compound & theory & density [g cm⁻³] & nearest-neighbor distance averaged over all atoms [Å] & unit-cell edge length a [Å] & c-axis lattice parameter [Å] & average nearest-neighbor distance at the 16-coordinate Ta site [Å] & lab value \\
\hline
C14 Laves phase Fe$_2$Ta & PBE & 12.51 & 2.519 & 4.783 & 7.842 & 2.838 & a = 4.8, c = 7.84 Å (MgZn2 type (C14)) \\